DFT results

- intermediate in the aqueous cleavage of the Ge-O bond of GeH(GeH3)2-OH (a cluster model of germanium) by OH⁻, 3 further explicit waters, etchant at 1 mol/L, associative path; at this point: adduct: ωB97M-V/SMD//B3LYP-D4 Ge-O Wiberg bond order (bond to the leaving group) 0.42, intrinsic atomic orbital charge on the central Ge 0.59 e, intrinsic atomic orbital charge on the leaving O -0.93 e
- second transition structure along the aqueous reaction pathway for F⁻-mediated Ge–O scission in GeO2 modeled as a Ge(OH)3-OGe(OH)3 cluster, 2 further explicit waters, etchant at 1 mol/L, associative path; at this point: Ge-O breaks: ωB97M-V/SMD//B3LYP-D4 Ge-O Wiberg bond order (bond to the leaving group) 0.12, intrinsic atomic orbital charge on the central Ge 1.80 e, intrinsic atomic orbital charge on the leaving O -1.01 e